{"formula": "HfTi2Al5 intermetallic", "sg": "I4/mmm, tetragonal", "xc": "r2SCAN", "electric field gradient Vzz at Hf [×10²¹ V/m²]": -1.62, "quadrupole asymmetry parameter for hafnium": 0.00, "unsigned quadrupole coupling constant (QCC) of Hf [MHz]": 132, "highest Hf NQR frequency [MHz]": 28.3, "electric field gradient Vzz at Ti [×10²¹ V/m²]": 2.48, "quadrupole asymmetry parameter for titanium": 0.00}
{"formula": "Sc6RhZn5 intermetallic", "sg": "Cmmm, orthorhombic", "xc": "r2SCAN", "electric field gradient Vzz at Rh [×10²¹ V/m²]": -1.06, "quadrupole asymmetry parameter for rhodium": 0.78}